Computed values

A C atom (bonded to 2 H, N and C; C-N 1.52 Å, C-C 1.52 Å; one of 3 alike) of intact adsorbed SiH2(NEt2)2 on clean β-Si3N4(0001) surface (adsorbed at an areal density of 0.67/nm²) was studied in r²SCAN ΔSCF on r²SCAN+rVV10 geometries (remark: not checked against measurements; the surface is metastable, as it has a lower form; partly dissociated, with a bond stretched by over 18%; at best metastable, as a reacted form is lower), where its C 1s BE shift vs. the C bonded to C, N and 2 H in bis(diethylamino)silane vapour equals 0.31 eV, its initial-state part of the C 1s shift (relative to C bonded to 2 H, N and C in gaseous SiH2(NEt2)2) equals 1.47 eV and its final-state (screening) part of the C 1s shift (relative to C bonded to 2 H, N and C in gaseous SiH2(NEt2)2) equals -1.16 eV.

Within ωB97M-V on a saddle from the learned potential OrbMol-v2, the gas-phase ligand exchange Co(Me-amd)2 + SiH2Cl2 → Co(Me-amd)Cl + SiH2ClN(C(CH3)(NCH3))(CH3) (Me-amd: N,N'-dimethylacetamidinate) (remark: not checked against measurements; DFT didn't confirm this saddle) is found to have a transition-state electronic energy relative to the separated reactants (quartet path, step 1 of 2) of -28.3 kJ/mol.

gaseous HfEtCl2 (name: dichloro(ethyl)hafnium) was studied in binary-encounter-Bethe (BEB) theory on G0W0 levels//ωB97X-D3(BJ) (remark: not checked against measurements), where its k_iz (Maxwellian, T_e = 2 eV) equals 6.9e-16 m³/s, its k_iz (Maxwellian, T_e = 3 eV) equals 4.8e-15 m³/s, its k_iz (Maxwellian, T_e = 5 eV) equals 2.8e-14 m³/s and its k_iz (Maxwellian, T_e = 10 eV) equals 1.4e-13 m³/s.

A complex of a N atom occupying an As lattice site and a Sn atom occupying a Ga lattice site in ZB gallium monoarsenide (charge -1, atom: N with 3 Ga at 1.93 to 1.94 Å, part of the defect) was studied in HSE06 ΔSCF on r²SCAN geometries (remark: such values missed their lab check; one k-point can split like atoms by about 0.3 eV), where its N 1s binding energy minus that of nitrogen substituting for arsenic in charge state 0 equals -1.75 eV.